compound & symmetry & system & theory & result \\
\hline
TbCrTeO$_6$ & P$\bar{3}$1c & - & r2SCAN+rVV10 & formation enthalpy -2.4 eV/atom \\
Cd$_4$SeS$_3$ & Pmn2$_1$ & - & DD-RSH-CAM with spin-orbit coupling & offset of the lowest direct gap above the band gap calculated with DD-RSH-CAM 0.00 eV \\
La$_2$SnTe & Cmcm & (0 1 0) surface & r²SCAN & WF 3.1 eV \\
LaBiO$_4$ & C2/c & - & r²SCAN & formation enthalpy -2.2 eV/atom \\
NaAl$_{12}$ & I4/mmm & (0 0 1) surface, slab: large & r²SCAN & r²SCAN adsorption energy of O -1.756 eV \\
alpha-La$_2$W$_2$O$_9$ & - & - & r²SCAN & theoretical density 7.47 g/cm^3; energy relative to competing phases -24 meV/atom; energy of cohesion 6.83 eV/atom \\
Ba$_2$LuAuO$_4$ & P4/mmm & (1 1 0) surface & r²SCAN & surface energy 0.7 J m⁻² \\
Sr$_4$TiSn$_5$O$_{16}$ & Cm & - & r2SCANh & total magnetic moment per atom 0.0 μB/atom \\